First-principles data

| formula | space group | case | method | remark | result |
|---|---|---|---|---|---|
| short-circuited stack of SrO-terminated SrRuO3(001) bottom electrode, tetragonal P4mm PbTiO3 (001) film and Ir(001) top electrode | - | 17 cation layers ending in TiO2, cubic perovskite SrRuO3 and fcc Ir coherently strained to the film, ideal abrupt interfaces, single-domain, P ↓ | PBEsol with a finer k-mesh on r2SCAN+rVV10 geometries | the same calculation in HSE06 missed its lab check; carriers spilled into the film in r2SCAN+rVV10, so barriers and fields reflect a pinned band edge, not the interface | electron SBH at the interface on the tail side of the polarization vector 0.44 eV; φ_Bn at the interface where P points from the film into the electrode -0.28 eV; hole injection barrier at the electrode from which the polarization points away 1.21 eV; hole SBH at the interface on the head side of the polarization vector 1.94 eV |
| the aqueous equilibrium [La(C4H5O6)(H2O)7]²⁺ ⇌ [La(C4H4O6)(H2O)7]⁺ + H⁺ | - | ligand, in any protonation state: L-tartrate | PBE0-D3(BJ)/SMD//B3LYP-D4 with no outer waters and a literature proton hydration energy | the same calculation in ωB97M-V/SMD missed its lab check; the method's mean absolute error on like measurements is 4.1 log units | pKa (25 °C) 1.4 |
| InGaZnO4 | P2/m | Co on Ga's site, Ga and Zn ordered in rows, charge -1, spin 3/2, about Cs symmetry, nucleus: O with 2 Zn at 1.94 Å, 1 Co at 2.00 Å and 1 Ga at 2.01 Å, 2.0 Å from the atom with the most spin | DD-PBE0 on HSE06 geometries | - | a_iso(¹⁷O) -12.8 MHz; ¹⁷O dipolar hyperfine coupling T (A∥ = a_iso + 2T) -2.44 MHz; ¹⁷O quadrupole coupling constant 0.73 MHz; spin-up minus spin-down electron count in the atom's Voronoi cell 0.054 electrons |
| borosilicate glass (Si30B8O72 model, Si:B = 15:4) | - | reaction B-O + HCl → B-Cl + H-O of one molecule with one B-O bond, attack on B with 3 O ligands, at one bond of length 1.36 Å selected for a low TS, leaving O attached to 1 B and 1 Si at 138° relative to the bond | r2SCAN on r2SCAN+rVV10 geometries | the same calculation in r2SCAN+rVV10 missed its lab check on reaction energies; the glass is a bond-switching model; the attacked bond doesn't fully break | reaction energy ΔE referenced to the isolated molecule and the bare glass, negative if favorable 0.27 eV |
| monoclinic As2Se3 | - | Co on the As site, 4e Wyckoff site, 3 Se neighbours, mean distance 2.42 Å | r2SCAN+rVV10 | this charge state isn't settled | nearest-neighbour distance d_NN of Co (neighbour: Se), charge +1 2.23 Å; displacement of Co from the lattice site in charge state +1 0.24 Å; nearest-neighbour distance d_NN of Co (neighbour: Se), charge 0 2.30 Å; displacement of Co from the lattice site in charge state 0 0.47 Å |
| non-crystalline Ga-Zn oxide of metal composition Ga:Zn = 5:1 | - | O atom (bonded to 2 Ga and 1 Zn; 3.05 Å from the defect) at an O vacancy holding two H (charge +2; as one H on metal and a hydroxyl; the missing O was bonded to 3 Ga; nearest metals Ga at 1.8 Å, Ga at 1.8 Å, Ga at 2.5 Å, Ga at 3.3 Å and Ga at 3.4 Å) | DFT-r2SCAN | such values missed their lab check; a learned potential made the glass | ¹⁷O quadrupole coupling constant (C_Q) 5.33 MHz; quadrupole asymmetry parameter η 0.71 |
| CaF2(111) facet | - | ligand transfer F* + HCl → Cl* + HF, which hands Cl to a top Ca atom (originally bonded to 7 F), 1.52 nm² slab cell | r2SCAN+rVV10 | - | Bader charge on the reacting Ca atom in the transition state 1.70 e; Bader charge on the reacting F atom in the transition state -0.79 e; Bader charge on the reacting H atom in the transition state 0.65 e; Bader charge on the reacting Cl atom in the transition state -0.73 e |
| rhombohedral LaAlO3 | R-3c | N on O's site, net spin 0 μB at charge +3 and 1 μB at charge +2, in a metastable form at charge +3 | HISS | a lower electronic state was found; one charge is never the lowest (negative U); from an extrapolated curve; such values missed their lab check | Franck–Condon shift d_FC in charge state +2, from the geometry of charge state +3 5.94 eV |